Computed values

amorphous InGaZnO₄ with 6.9 OH/nm², band of the Ga-O stretch of OH bonded to Ga (the higher in wavenumber of 2 such; one mode per cell) at the reacting site before the step O-H* + TiCl4 → O-TiCl3* + HCl, 1.2 nm² cell; r2SCAN+rVV10 (remark: such values missed their lab check in r2SCAN+rVV10; one small patch, and a learned potential made the glass); harmonic vibrational wavenumber ν̃ 683 1/cm; ω_harm (D in place of H) 668 1/cm
SiC [P6₃mc], C substituting for Si at the C-core 30° basal Shockley partial dislocation, 4H polytype, Burgers vector 1/3⟨1-100⟩, line along ⟨11-20⟩, glide plane (0001), core structure: glide set, with its core atoms paired along the line, one defect per 12.3 Å of line; DFT-r2SCAN; d_NN(C), bulk, q = 0 1.67 Å; Löwdin charge of C in the bulk, charge state 0 0.11 e; V_rel in bulk (charge state 0) -9.8 Å3
MoSi2 [I4/mmm], cleavage through a sheet of B on Si sites in the (001) plane, C11b structure, 2.44 B per nm² or 1 per 4 primitive cells of the plane, neutral cell, cut between atomic planes 1.33 Å apart, with Si outermost on both sides; r2SCAN+rVV10 on r2SCAN geometries (remark: not checked against measurements); segregation energy per B atom from the bulk to the relaxed fracture surface (negative for an embrittler) -1.17 eV; relative change in relaxed work of separation with respect to the pure crystal -8.4 %; relaxed work of separation W_sep (both surfaces combined) 5.02 J/m2
amorphous Ga-Zn mixed oxide with a molar Ga-to-Zn ratio of 2:1, O atom (bonded to 2 Ga and 1 Zn; 3.41 Å from the defect) at an O vacancy (charge +2; the missing O was bonded to 2 Ga and 1 Zn; nearest metals Zn at 1.9 Å, Ga at 1.9 Å, Ga at 3.0 Å, Zn at 3.3 Å and Ga at 3.5 Å); DFT-r2SCAN (remark: not checked against measurements; a learned potential made the glass; without the cell's charged background, about 0.2 eV higher per unit of positive charge; with the core hole its sign may differ); O 1s BE shift (initial state only) vs. mean O BE of the defect-free film 0.07 eV; change in the atom's initial-state O 1s binding energy on introducing the defect -0.03 eV
Rh(EtCp)(cod) adsorbed on Rh(211) precovered with 7.3 CO per nm², 1.78 nm² cell, cod: 1,5-cyclooctadiene; optB88-vdW//rev-vdW-DF2 (remark: the same calculation in rev-vdW-DF2 missed its lab check on clean surfaces; an adsorbate's ring lies on the surface, and has nearly left its metal; an adsorbed state may be short-lived); adsorption energy relative to that on the clean surface (positive = destabilized) 1.07 eV
one F atom on free-standing graphene with a six-atom hole (one ring) whose 6 rim atoms each carry one F, at the transition state for passing through; r2SCAN+rVV10 (remark: changing places with one of the sheet's atoms may be far easier; changing places with one of the sheet's atoms is probably far easier; the spin state depends on the k-mesh); magnetic moment from the integrated net spin density 1 Bohr magnetons
the fifth transition state in the aqueous cleavage of the Si-N bond of Si(NH2)F2-NHSiH3 (a cluster model of silicon nitride) by HF with H3PO4, 3 further explicit waters, etchant at 1 mol/L, its parts already together, associative path; at this point: Si-O forms; B3LYP-D4/C-PCM; interatomic distance r(Si-N) for the bond to the departing group 1.878 Å; abs(ν_imag) 59 1/cm; interatomic distance r(Si-O) for the developing bond 2.976 Å; entering group–reaction centre–leaving group angle 100 deg
second intermediate in the aqueous cleavage of the Ge-O bond of Ge(OH)3-OSiH3 (a cluster model of SiGe's oxide) by HF, no further explicit waters, etchant at 1 mol/L, associative path; at this point: adduct; B3LYP-D4/C-PCM; interatomic distance r(Ge-O) for the bond to the departing group 2.209 Å; interatomic distance between Ge and F in the new bond 1.799 Å; angle of the new bond relative to the bond to the leaving group 178 deg
amorphous form of In₂O₃, O atom (bonded to 4 In; to 3 In without the defect; 3.74 Å from the defect) at interstitial H (charge +1; as a hydroxyl; nearest metals In at 2.4 Å, In at 2.6 Å, In at 2.7 Å, In at 2.9 Å and In at 3.0 Å); HSE06 on r2SCAN geometries (remark: such values missed their lab check; a learned potential made the glass); ¹⁷O quadrupolar coupling constant C_Q -4.10 MHz
Al₄Sb₃As [P4̄3m], barium substituting for aluminum (BaAl), an ordered alloy; r2SCAN+rVV10; closest barium–arsenic distance, charge state +1 2.96 Å; barium displacement from the lattice site in the +1 charge state 1.04 Å; closest barium–arsenic distance, charge state 0 2.99 Å; barium displacement from the lattice site in the 0 charge state 0.99 Å; closest barium–arsenic distance, charge state -1 3.07 Å; barium displacement from the lattice site in the -1 charge state 0.90 Å
zinc-blende BAs, vacancy–silicon defect pair (VB–SiAs), in its lowest form at each charge; DFT-r2SCAN (remark: not checked against measurements); relaxation volume ΔV_rel of the -1 charge state, Fermi energy at the valence band edge -3.3 Å3; relaxation volume at charge -1, Fermi level at the bottom of the conduction band -2.2 Å3; min. slope of formation energy vs. (001) biaxial tensile strain across orientational variants of the defect, q = -1, E_F = VBM 8 meV/%; largest (most positive) strain derivative of the formation energy among defect orientations, (001) biaxial tension, charge state -1, Fermi level at the valence band maximum 118 meV/%; lowest slope of formation energy vs. tensile strain among defect orientations, uniaxial stress along [110], charge -1, Fermi level at the valence band maximum -40 meV/%; maximum strain derivative of the defect formation energy over orientations, uniaxial tension along [110], charge state -1, Fermi level at the VBM 80 meV/%
GaAs, nitrogen–gallium defect pair (NAs–GaAs), charge -1, spin 1/2, about C1 symmetry, nucleus: As with 4 Ga at 2.45 to 2.50 Å, 4.0 Å from the atom with the most spin; PBEsol on HSE06 geometries (remark: the isotropic part lacks core polarization; in a test radical the isotropic part was over 25% off the all-electron value); ⁷⁵As isotropic hyperfine coupling constant a_iso 47.2 MHz; axial hyperfine interaction parameter b for ⁷⁵As (where A∥ = a + 2b) 18.2 MHz
zinc-blende AlAs [F-43m], vacancy of Al next to interstitial H, in its lowest form at each charge; DD-r2SCAN (remark: not checked against measurements); lowest eigenvalue of the elastic dipole tensor in charge state -2, with the Fermi level at the VBM (positive for lattice expansion) -3.5 eV; intermediate principal double-force moment of the defect (elastic dipole, positive = expansive), charge -2, Fermi level at the top of the valence band -1.1 eV; most positive principal value of the elastic dipole tensor for charge state -2, Fermi level pinned at the VBM (positive for an expansive defect) -1.1 eV
pristine anatase TiO₂(101), F atom (bonded to B, and to Ti of the surface) of intact adsorbed BF3, coverage 0.86 per nm²; r2SCAN ΔSCF on r2SCAN+rVV10 geometries (remark: its lab check passed, but had no case like this); F 1s binding energy (referenced to the vacuum level of the adsorbate-free surface, calibrated to one measured line) 690.99 eV
rhombohedral YOF [R3̄m], interstitial nickel atom (Niᵢ); DFT-r2SCAN (remark: a lower state may be missing); number of unpaired electrons (q = +4) 0.0; number of unpaired electrons (q = +3) 1; number of unpaired electrons (q = +2) 2; number of unpaired electrons (q = +1) 1; number of unpaired electrons (q = 0) 0.0; number of unpaired electrons (q = -2) 0.0
zinc-blende ZnSe [F-43m], Al on Zn's site next to a vacancy of Zn, charge -1, Cs symmetry, local vibrational mode: the highest of 3, mainly a stretch of Se-Al; RPBE at r2SCAN's lattice; harmonic frequency calculated in the 64-atom host supercell with one k-point 380 1/cm